Calculated properties

- Rh3Ta [P6_3/mmc], (0001)-oriented surface, 6.6 Å thin film: HISS (remark: doubtful: it includes the strain energy of another functional's geometry) surface energy per unit area 2.7 J/m2
- AlC2CrTi4 [P-6m2], (11-20)-oriented surface, 6.0 Å thin film: DFT-PBEsol (remark: doubtful) electronic DOS in a window of about ±0.2 eV centered on the Fermi energy 0.783 states/eV per atom, near-E_F spin polarization 10.20 %, maximum local spin moment 1.371 μ_B
- WC-type MoN: DFT (r2SCAN) electronic DOS in a window of about ±0.4 eV centered on the Fermi energy 0.555 states/eV per atom
- S2Se3Sn4 [Cm]: revTPSS electronic DOS in a window of about ±0.4 eV centered on the Fermi energy 0.417 states/eV per atom
- F6MoNa2 [P-31m], neutral interstitial Na, supercell of 27 atoms: r2SCAN+D3(BJ)-ATM total spin magnetic moment of the cell 7 μ_B, maximum local spin moment 1.491 μ_B
- BaBr2HgO2Pb [Cm], (010)-oriented surface, 6.2 Å thin film: DFT (r2SCAN) valence band maximum below the vacuum level 5.6 eV
- Co2NiW [I4/mmm]: DFT-PBEsol (remark: without LO-TO splitting) highest-frequency Γ mode without LO–TO splitting 255 cm⁻¹
- Si2CN4 [Aea2], Ge substituting for C, 1 in 4: hybrid DFT (HSE06) calculated largest E_g near the Fermi energy 4.316 eV, calculated HOMO-LUMO gap 4.316 eV